Simulation summary

the study of a defect in DD-RSH-CAM (with r2SCAN+rVV10's lattice and size correction) run on orthorhombic AgAlTeS in I212121, Va_S finished: DD-RSH-CAM donor ionization energy = 1.77 eV, defect acceptor ionization energy E_A − E_V from DD-RSH-CAM = 1.99 eV, depth of the deepest anion vacancy level from the nearest band edge (DD-RSH-CAM) = 0.58 eV
the study of a defect in DD-RSH-CAM (with r2SCAN+rVV10's lattice and size correction) run on monoclinic Tl2ThI6 in C2/c, Te_I finished: DD-RSH-CAM donor ionization energy = 1.83 eV, defect acceptor ionization energy E_A − E_V from DD-RSH-CAM = 1.50 eV, distance of the deepest charge transition level from the closer band edge, calculated with DD-RSH-CAM = 1.50 eV
the study of a defect in DD-RSH-CAM (with r2SCAN's lattice and size correction) run on La3YSe6 in R-3, Ca on La's site finished: DD-RSH-CAM donor ionization energy = 2.84 eV, defect acceptor ionization energy E_A − E_V from DD-RSH-CAM = 0.83 eV, distance of the deepest charge transition level from the closer band edge, calculated with DD-RSH-CAM = 0.83 eV
a hydrogen-like model (on r2SCAN+rVV10's band mass) run on monoclinic ZnInAlSnN4 in P21, Va_N (remark: a hydrogen-like estimate) finished: DD-RSH-CAM donor ionization energy = 0.02 eV
the study of a defect in DD-RSH-CAM (with r2SCAN's lattice and size correction) run on triclinic CsRbPbS3 in P-1, Va_S finished: DD-RSH-CAM donor ionization energy = 2.37 eV, DD-RSH-CAM energy separation between the deepest sulfur vacancy level and the closer band edge = 1.41 eV
the study of a defect in DD-RSH-CAM (in r2SCAN's lattice) run on Li3CuS2 in I-42d, Ni on Cu's site finished: DD-RSH-CAM donor ionization energy = 1.88 eV, distance of the deepest charge transition level from the closer band edge, calculated with DD-RSH-CAM = 1.88 eV
the study of a defect in DD-RSH-CAM (on r2SCAN+rVV10's structures) run on tetragonal Cs2Cd2AsI3 in P-4m2, Va_I finished: DD-RSH-CAM donor ionization energy = 0.76 eV, defect acceptor ionization energy E_A − E_V from DD-RSH-CAM = 2.12 eV, depth of the deepest anion vacancy level from the nearest band edge (DD-RSH-CAM) = 0.76 eV
the study of a defect in DD-RSH-CAM (with r2SCAN's lattice and size correction) run on orthorhombic SrNdGaO4 in Aem2, Hf_Ga (remark: 4f levels left out) finished: DD-RSH-CAM donor ionization energy = 0.70 eV, distance of the deepest charge transition level from the closer band edge, calculated with DD-RSH-CAM = 0.70 eV
the study of a defect in DD-RSH-CAM (with r2SCAN's lattice and size correction) run on cubic Ca3PbS4 in I-43m, P_S finished: DD-RSH-CAM donor ionization energy = 3.04 eV, defect acceptor ionization energy E_A − E_V from DD-RSH-CAM = 0.85 eV, distance of the deepest charge transition level from the closer band edge, calculated with DD-RSH-CAM = 0.85 eV
the study of a defect in DD-RSH-CAM (with r2SCAN's lattice and size correction) run on monoclinic Zn2Al2Se5 in P21, As_Se finished: DD-RSH-CAM donor ionization energy = 2.78 eV, defect acceptor ionization energy E_A − E_V from DD-RSH-CAM = 0.76 eV, distance of the deepest charge transition level from the closer band edge, calculated with DD-RSH-CAM = 0.76 eV
the study of a defect in DD-RSH-CAM (with r2SCAN+rVV10's lattice and size correction) run on tetragonal HfOS in P4/nmm, H_i finished: DD-RSH-CAM donor ionization energy = 0.13 eV, defect acceptor ionization energy E_A − E_V from DD-RSH-CAM = 1.85 eV, distance of the deepest charge transition level from the closer band edge, calculated with DD-RSH-CAM = 0.13 eV, DD-RSH-CAM formation energy of H_i⁺ at the VBM referenced to H2 gas = 1.03 eV
a hydrogen-like model (on r2SCAN+rVV10's band mass) run on monoclinic Lu2SeS2 in C2/c, Cl_S (remark: a hydrogen-like estimate) finished: DD-RSH-CAM donor ionization energy = 0.06 eV, distance of the deepest charge transition level from the closer band edge, calculated with DD-RSH-CAM = 0.06 eV
the study of a defect in DD-RSH-CAM (with r2SCAN+rVV10's lattice and size correction) run on tetragonal ordered Mg0.5Zn0.5Te in I-42d, H_i finished: DD-RSH-CAM donor ionization energy = 1.83 eV, defect acceptor ionization energy E_A − E_V from DD-RSH-CAM = 1.53 eV, distance of the deepest charge transition level from the closer band edge, calculated with DD-RSH-CAM = 1.53 eV, DD-RSH-CAM formation energy of H_i⁺ at the VBM referenced to H2 gas = 0.65 eV
the study of a defect in DD-RSH-CAM (with r2SCAN's lattice and size correction) run on monoclinic In2Si2O7 in C2/m, H_i finished: DD-RSH-CAM donor ionization energy = 0.37 eV, defect acceptor ionization energy E_A − E_V from DD-RSH-CAM = 6.18 eV, distance of the deepest charge transition level from the closer band edge, calculated with DD-RSH-CAM = 0.37 eV, DD-RSH-CAM formation energy of H_i⁺ at the VBM referenced to H2 gas = -3.68 eV
the study of a defect in DD-RSH-CAM (with r2SCAN's lattice and size correction) run on rhombohedral Pb3As2S8 in R-3c, Va_S finished: DD-RSH-CAM donor ionization energy = 1.82 eV, DD-RSH-CAM energy separation between the deepest sulfur vacancy level and the closer band edge = 1.01 eV
the study of a defect in DD-RSH-CAM (with r2SCAN+rVV10's lattice and size correction) run on AgAlSiTe4 in I-4, Te vacancy finished: DD-RSH-CAM donor ionization energy = 1.44 eV, defect acceptor ionization energy E_A − E_V from DD-RSH-CAM = 1.25 eV, depth of the deepest anion vacancy level from the nearest band edge (DD-RSH-CAM) = 0.74 eV
the study of a defect in DD-RSH-CAM (with r2SCAN's lattice and size correction) run on olivine-type BeAl2O4, N_O finished: DD-RSH-CAM donor ionization energy = 7.28 eV, defect acceptor ionization energy E_A − E_V from DD-RSH-CAM = 4.33 eV, distance of the deepest charge transition level from the closer band edge, calculated with DD-RSH-CAM = 4.33 eV
the study of a defect in DD-RSH-CAM (with r2SCAN+rVV10's lattice and size correction) run on monoclinic CsBa2AgHg2Te2Se2F2 in Cm, Va_F finished: DD-RSH-CAM donor ionization energy = 0.68 eV, defect acceptor ionization energy E_A − E_V from DD-RSH-CAM = 1.89 eV, depth of the deepest anion vacancy level from the nearest band edge (DD-RSH-CAM) = 0.68 eV
the study of a defect in DD-RSH-CAM (with r2SCAN+rVV10's lattice and size correction) run on monoclinic AsSe2 in C2, H_i finished: DD-RSH-CAM donor ionization energy = 0.81 eV, defect acceptor ionization energy E_A − E_V from DD-RSH-CAM = 1.06 eV, distance of the deepest charge transition level from the closer band edge, calculated with DD-RSH-CAM = 0.81 eV, DD-RSH-CAM formation energy of H_i⁺ at the VBM referenced to H2 gas = 0.47 eV
the study of a defect in DD-RSH-CAM (with r2SCAN+rVV10's lattice and size correction) run on orthorhombic ordered Mg0.5Cd0.5S in Pna21, Cl_S finished: DD-RSH-CAM donor ionization energy = 0.34 eV, defect acceptor ionization energy E_A − E_V from DD-RSH-CAM = 3.83 eV, distance of the deepest charge transition level from the closer band edge, calculated with DD-RSH-CAM = 0.34 eV
the study of a defect in DD-RSH-CAM (with r2SCAN's lattice and size correction) run on orthorhombic Cs2MgZn2Te4 in Ibam, Cu_Zn finished: DD-RSH-CAM donor ionization energy = 3.56 eV, defect acceptor ionization energy E_A − E_V from DD-RSH-CAM = 1.48 eV, distance of the deepest charge transition level from the closer band edge, calculated with DD-RSH-CAM = 1.48 eV
the study of a defect in DD-RSH-CAM (with r2SCAN+rVV10's lattice and size correction) run on zinc-blende BeTe, H_i finished: DD-RSH-CAM donor ionization energy = 1.86 eV, defect acceptor ionization energy E_A − E_V from DD-RSH-CAM = 1.05 eV, distance of the deepest charge transition level from the closer band edge, calculated with DD-RSH-CAM = 1.05 eV, DD-RSH-CAM formation energy of H_i⁺ at the VBM referenced to H2 gas = 1.40 eV
the study of a defect in DD-RSH-CAM (with r2SCAN+rVV10's lattice and size correction) run on rhombohedral ZnSnF6 in R-3, In_Zn finished: DD-RSH-CAM donor ionization energy = 1.54 eV, defect acceptor ionization energy E_A − E_V from DD-RSH-CAM = 9.91 eV, distance of the deepest charge transition level from the closer band edge, calculated with DD-RSH-CAM = 1.54 eV
the study of a defect in DD-RSH-CAM (in r2SCAN+rVV10's lattice) run on orthorhombic Zn3Se2S in Imm2, Li_Zn finished: DD-RSH-CAM donor ionization energy = 3.01 eV, defect acceptor ionization energy E_A − E_V from DD-RSH-CAM = 0.31 eV, distance of the deepest charge transition level from the closer band edge, calculated with DD-RSH-CAM = 0.31 eV